crystal & space group & system & theory & remark & result \\
\hline
triclinic Ca₂NiTe₄O₁₀Cl₂ & P1̄ & neutral vacancy on the Te sublattice (VTe) (3-fold site), 38-atom cell & PBEsol+DMFT & - & largest lasting moment of a d shell in the paramagnet 1.031 μB; largest instantaneous moment of a d shell 1.553 μB \\
tetragonal CrPd₁₄Te & P4/mmm & neutral vacancy on the Pd sublattice (VPd) (site 2 of 5), 32-atom cell, from the pure elements & rMS-RPBEl & doubtful: it includes the strain energy of another functional's geometry & defect formation energy 1.32 eV \\
monoclinic ZrNbNO₃ & P2₁ & (100) surface, 14.9 Å film & r2SCAN & - & ionization energy 7.18 eV \\
rhombohedral Pd₅Ni & R32 & - & PBEsol & - & volume 14.1 Å³/atom \\
PbZr3O7 & P21/m & - & r2SCAN & - & energy of formation -3.29 eV/atom \\
trigonal Rh₂Te & P31m & neutral vacancy on the Te sublattice (VTe) (site 1 of 2), 27-atom cell & r2SCAN & - & mean outward shift of the defect site's first shell of neighbours -0.205 Å; largest shift of a host atom 0.513 Å \\
orthorhombic Ca₂PtPdSn₄ & Amm2 & - & HSE06 & - & density of states within about 0.4 eV of the Fermi level 0.280 states/eV per atom \\
cubic PuPt₅ & F4̄3m & Au substitutional on Pt (AuPt) (6-fold site), 1 in 20 & r2SCAN & not the ground state & density of states within about 0.4 eV of the Fermi level 0.993 states/eV per atom; spin polarisation near the Fermi level 32.37 %; largest spin moment on one atom 4.574 μB \\
orthorhombic Cd₂SSe & I2₁2₁2₁ & neutral vacancy on the Se sublattice (VSe) (site 2 of 2), 32-atom cell, from the pure elements & PBEsol & - & defect formation energy 2.75 eV \\
cubic MgAgBi & F4̄3m & (110) surface, 16.4 Å film & r²SCAN+SOC & - & calculated band gap 0.00 eV \\
V2W6CN7 & P3m1 & S substituting for N (site 3 of 7), 14.3% S & PBEsol+DMFT & - & largest lasting moment of a d shell in the paramagnet 0.216 μB; largest instantaneous moment of a d shell 1.734 μB \\
hexagonal LaFI₂ & P6₃/mmc & 2D form, 1 layer & BLYP+D3(BJ) & - & calculated smallest direct gap 2.530 eV \\
tetragonal TiNi₃ & I4/mmm & (100) surface, 5.3 Å film & AM05 & - & work function 3.89 eV \\
In4Ga3Sb7 & R3 & - & r2SCAN & - & lattice constant a 11.91 Å; lattice constant c 11.04 Å \\
orthorhombic HfTa₅Mn₆ & Cmmm & (010) surface, 6.5 Å film & PBEsol+DMFT & - & calculated band gap 0.00 eV \\
tetragonal TaNb₄Mo₅ & P4/mmm & - & HISS & - & density of states within about 0.2 eV of the Fermi level 0.602 states/eV per atom \\
orthorhombic ScNbO₄ & Pnc2 & - & BEEF-vdW & - & median energy of the optical transitions 6.559 eV \\
monoclinic TaNbMoP₃ & Cm & (010) surface, 6.5 Å film & PBEsol & - & work function 4.29 eV \\
orthorhombic In₇AlP₄As₄ & Cmm2 & neutral vacancy on the P sublattice (VP) (next to 4 In), 32-atom cell & PBEsol & doubtful & net spin moment of the cell 0.329 μB; largest spin moment on one atom 0.029 μB \\
orthorhombic Sr₂PdO₄ & Pbam & - & HSE06 & - & calculated widest gap near the Fermi level 2.148 eV; calculated gap between filled and empty levels 2.148 eV \\
L12 Ni3Ge & Pm-3m & Mn substituting for Ge, 1 in 8 & HSE06 & - & density of states within about 0.4 eV of the Fermi level 0.242 states/eV per atom; spin polarisation near the Fermi level 16.80 %; net spin moment of the cell 11.57 μB; largest spin moment on one atom 3.997 μB \\
Sc2CrC2 & C2/m & - & MACE-MPA-0 (machine-learned potential) & - & bulk modulus 121 GPa \\
tetragonal Zr₂Ti₂PdAu & I4̄m2 & - & PBEsol & - & longitudinal speed of sound in a polycrystal 4.667 km/s; transverse speed of sound in a polycrystal 2.153 km/s; elastic Debye temperature 274.9 K \\
hexagonal CaMg₁₄Hf & P6̄m2 & Sn substitutional on Mg (SnMg) (next to 2 Ca and 10 Mg), 1 in 28 & optPBE-vdW & - & density of states within about 0.4 eV of the Fermi level 0.538 states/eV per atom \\